* atomic B on B-precovered Mo(110) (23.2 B/nm²), 1.12 nm² of surface per periodic cell: r2SCAN+rVV10//rev-vdW-DF2 (remark: the same calculation in rev-vdW-DF2 missed its lab check on clean surfaces) energy of formation from BH3(g) and H2(g) -2.00 eV, adsorption energy difference from the bare surface (positive if weaker) -0.93 eV
* atomic H adsorbed on Ru(0001) precovered with 7.9 O per nm², 1.02 nm² cell: rev-vdW-DF2 (remark: this method missed its lab check on clean surfaces) reaction energy of formation from gaseous H2 -0.21 eV, adsorption energy difference from the bare surface (positive if weaker) 0.41 eV
* Pt(PF3)3 adsorbed on Si-terminated PtSi(011) (axes b < a < c): r2SCAN+rVV10//rev-vdW-DF2 (remark: the same calculation in rev-vdW-DF2 missed its lab check) formation energy ΔE_f with respect to solid platinum and gaseous HF, PH3 and H2 -7.64 eV
* BH adsorbed on the Ir (111) facet: r2SCAN+rVV10//rev-vdW-DF2 (remark: the same calculation in rev-vdW-DF2 missed its lab check) energy of formation from BH3(g) and H2(g) -2.36 eV
* Si_C defect near the polar-face SiO2/4H-SiC interface, 6.4 Å into the 4H-SiC from interface 1, the Si face, (0001), of 4H-SiC against SiO2, at a site bonded to 4 Si, Fermi level at the VBM of 4H-SiC, against Si and graphite: DFT-HSE06 (remark: one site in one model; not checked against measurements) ΔH_f (q = +2) 4.01 eV, ΔH_f (q = +1) 3.75 eV, ΔH_f (q = 0) 4.05 eV
* F on O's site in amorphous In-Ga-Zn oxide (In:Ga:Zn = 1:3:2), at an O site originally bonded to Ga at 1.84 Å, Zn at 1.98 Å, Ga at 2.01 Å, Zn at 2.16 Å, Fermi level at the conduction band minimum, against ½F2 and ½O2: DD-PBE0 (remark: a learned potential made the glass; not checked against measurements; one site in one model) charged-state formation energy (q = +1) 0.33 eV, charged-state formation energy (q = -1) 0.49 eV
* Al(CH3CH(CH2)CH3)(Me-amd) adsorbed on Al-terminated θ-CuAl2(001), Me-amd: N,N'-dimethylacetamidinate: RPBE//rev-vdW-DF2 (remark: the same calculation in rev-vdW-DF2 missed its lab check) formation energy ΔE_f with respect to solid aluminum and gaseous CH4, NH3 and H2 7.68 eV
* a-InGaZnO4 with interstitial O, site forming a peroxide in charge state 0, one O bonded to Ga (1.91 Å) and In (2.13 Å), the other to two In (2.19 and 2.33 Å), Fermi level at the CBM, relative to ½O2: DD-PBE0 (remark: a learned potential made the glass; not checked against measurements, and a related check on crystals missed; one site in one model; includes a lasting rearrangement of the glass) charged-state formation energy (q = -2) -1.90 eV
* Ti(HN(CH3)2)(N(CH3)2)(NH2) adsorbed on N/Ti-terminated TiN(100): RPBE//rev-vdW-DF2 (remark: the same calculation in rev-vdW-DF2 missed its lab check) formation energy ΔE_f with respect to solid titanium and gaseous CH4, NH3 and H2 3.68 eV
* oxygen adatom on the (110) face of IrAl with both aluminum and iridium in the terminating layer: optB88-vdW//rev-vdW-DF2 (remark: the same calculation in rev-vdW-DF2 missed its lab check) energy of formation from H2O(g) and H2(g) -0.53 eV
* near-interfacial H_i defect in an a-HfO2/a-SiO2 stack, within amorphous HfO2, 4.0 Å off interface 2, attached to 1 O in charge state q = +1, to 3 Hf in charge state q = -1, electron chemical potential at the VBM of a-HfO2, H2 molecules as reference: DFT-r2SCAN (remark: one site in one model; the H stays a proton, with its electrons on the stack's own atoms; not converged with the cell's size; not checked against measurements) ΔH_f (q = 0) 1.71 eV
* TaN (tantalum nitride) [P-6m2], neutral Ta vacancy defect: optB86b-vdW on r2SCAN geometries (remark: not checked against measurements) defect formation energy with the Ta chemical potential set to bulk Ta 3.66 eV
* CHCHCCCH adsorbed on Si-terminated IrSi(011) (axes b < a < c): r2SCAN+rVV10//rev-vdW-DF2 (remark: the same calculation in rev-vdW-DF2 missed its lab check) energy of formation from CH4(g) and H2(g) 6.74 eV
* SiN adsorbed on Al/Co-terminated CoAl(110): optB88-vdW//rev-vdW-DF2 (remark: the same calculation in rev-vdW-DF2 missed its lab check) energy of formation from NH3(g), SiH4(g) and H2(g) -0.55 eV
* Mo(NH2)(CO) adsorbed on Mo/N-terminated β-Mo2N(001): rev-vdW-DF2 (remark: this method missed its lab check) E_f [Mo(s)/CH4(g)/H2O(g)/NH3(g)/H2(g) references] 0.89 eV
* Ti(CH3)Cl2 adspecies on the Al termination of Al3Ti(110): RPBE//rev-vdW-DF2 (remark: the same calculation in rev-vdW-DF2 missed its lab check) formation energy ΔE_f with respect to solid titanium and gaseous CH4, HCl and H2 -2.38 eV
* CH3CHCH/C49-TiSi2(021) (Si-terminated, a < c < b): rev-vdW-DF2 (remark: this method missed its lab check) energy of formation from CH4(g) and H2(g) 1.93 eV
* CCHCHCCHC adsorbed on the Rh (111) facet: optB88-vdW//rev-vdW-DF2 (remark: the same calculation in rev-vdW-DF2 missed its lab check) energy of formation from CH4(g) and H2(g) 6.37 eV
* amorphous Ni50Ta50 with an Ni vacancy, sample mean, one value per site: RPBE on r2SCAN geometries (remark: not checked against measurements; a learned potential made the glass; only 2 sites gave a value; sites were chosen for an easy hop of the host's atom) formation energy under Ni-rich conditions (μ_Ni set to bulk Ni) 1.18 eV
* CH3CH2CHC bound to the silicon-terminated (10-11) face of hexagonal-phase MoSi2: optB88-vdW//rev-vdW-DF2 (remark: the same calculation in rev-vdW-DF2 missed its lab check) energy of formation from CH4(g) and H2(g) 2.97 eV
* oxygen vacancy near the a-Al2O3/a-In3GaZn2O8 interface, 2.8 Å from interface 2 in a-In3GaZn2O8, coordinated by 1 Ga, 1 In and 1 Zn, E_F at the a-In3GaZn2O8 VBM, chemical potential referenced to O2 molecules: HISS (remark: one site in one model; includes a wider rearrangement of the stack; not converged with the cell's size; a lower structure may be missing; not checked against measurements) ΔH_f (q = +2) -2.79 eV
* a-In-Zn-O (In:Zn = 1:3) containing an H_i defect, mean across sites, E_F at CBM, reservoir ½H2: DFT-r2SCAN (remark: a learned potential made the glass; not checked against measurements) charged-state formation energy (q = +1) -1.02 eV
* CCCHCH(O)O adsorbed on the W (110) facet: r2SCAN+rVV10//rev-vdW-DF2 (remark: the same calculation in rev-vdW-DF2 missed its lab check) energy of formation from CH4(g), H2O(g) and H2(g) 2.24 eV
* substitutional nitrogen impurity (N_O) in amorphous In-Ga-Zn-O of composition In:Ga:Zn = 3:1:1, at an O site with original bond lengths of 1.85 and 1.95 Å (Ga–O) and 2.16 Å (In–O), E_F at the CBM, relative to ½N2 and ½O2: DFT-HSE06 (remark: a learned potential made the glass; not checked against measurements, and a related check on crystals missed; a single hole may be bound too weakly; one site in one model) charged-state formation energy (q = 0) 4.29 eV